Calculated properties

Crystal	Case	Theory	Remark	Shortest bond length Ir-Ir [Å]	Longest bond length Ir-Ir [Å]	Bond length Ir-Mg (to the adsorbate) [Å]
bare Ir(111)	surface Ir atom (bonded to 9 Ir, and to Mg of the adsorbate; level with the adsorbate-free surface's top heavy atom; one of 3 alike) beside reacted MgCp2 (split into C5H5Mg (on Ir) and C5H5 (on Ir)), coverage 0.98 per nm²	r²SCAN+rVV10	other products may be lower	2.68	2.76	2.83